Calculated properties

According to r²SCAN+rVV10, GaInSe3 (P6_1) has a volume of 26.5 A^3/atom.
According to r2SCAN, In2Ca6O (Fm-3m) has an imaginary dielectric function ε2 (interband only) at 0.5 eV of 5.1, an imaginary dielectric function ε2 (interband only) at 0.75 eV of 3.6, an imaginary dielectric function ε2 (interband only) at 1 eV of 6.5, an imaginary dielectric function ε2 (interband only) at 1.25 eV of 9.7, an imaginary dielectric function ε2 (interband only) at 1.5 eV of 15 and an imaginary dielectric function ε2 (interband only) at 2 eV of 16.
According to r²SCAN+rVV10, C3H9N9O2 (P2_1) has a number of 2p electrons per carbon atom in filled states of 2.3, an occupied C 2p band center relative to the valence band maximum of -5.79 eV, a number of 1s electrons per hydrogen atom in filled states of 0.5, an occupied H 1s band center relative to the valence band maximum of -6.94 eV, a number of 2p electrons per oxygen atom in filled states of 4.5 and an occupied O 2p band center relative to the valence band maximum of -3.11 eV.
At the r2SCAN level, the 99Ru Mössbauer spectrum of Al4Ru5Sc (P4/mmm) shows an average isomer shift relative to Ru metal of -0.34 mm/s.
According to r²SCAN+rVV10 shifted to the HSE06 gap, Sm3CBr5 (P-1) (remark: 4f levels left out) has a calculated absorption onset energy minus bandgap of 0.22 eV, a direct absorption onset at α = 10 μm⁻¹ of 1.85 eV, a 589 nm absorption coefficient due to k-conserving transitions of 20 per μm and a photovoltaic efficiency limit of a 0.5 μm film from direct optical transitions of 23.6 %.
According to r²SCAN+rVV10, RhCr2Te6 (P-31m) (remark: metallic, and in good metals electrons carry most of the heat) has a bulk-to-shear modulus ratio of 2.88, a speed of sound (longitudinal) of 2.97 km/s, a transverse sound velocity of 1.45 km/s, an average elastic wave velocity vm of 1.62 km/s, a Debye temperature TD of 164 K and a minimum lattice thermal conductivity κ_min of 0.38 W/m-K.
According to r²SCAN+U, Fe4NiMgO8 (C2/m) has a DOS effective mass md* of the conduction band of 2.3 m0, a CB effective density of states at 300 K of 8.5e+19 per cm³, an energy separation to the next conduction band of the same spin of 0.35 eV, an energy distance to the bottom of the conduction band of opposite spin of 0.64 eV, an effective mass of holes of 1.5 m0 and a hole DOS mass mdh of 0.96 m0.
At the r2SCAN level, Ni9Sc2Sr (R-3m) shows a volume magnetization μ0M of 0.17 T and a spin polarization at the Fermi level of -40 %.